First-principles data

formula, symmetry, case, functional, result
LuLi3As2, P-3m1, -, SevenNet-l3i5 (machine-learned potential), volume per atom 17.1 Å³ per atom
CaCd3O4, Cmmm, +1% biaxial strain parallel to (001), PBEsol, "strain energy 1.582 meV per atom; average in-plane normal stress (+ tensile, − compressive) 2.092 GPa"
Pd2Pt3Co2, C2/m, ↑↓↑↓ spin stacking of (010) planes, WC, D(E) averaged from about 0.4 eV below to about 0.4 eV above EF 1.582 states/eV per atom; largest local magnetic moment (spin contribution) 1.833 μ_B
Al6Te2Se3S, P3m1, -, PET-OMAD-S+D3(BJ) (machine-learned potential), volume per atom 24.5 Å³ per atom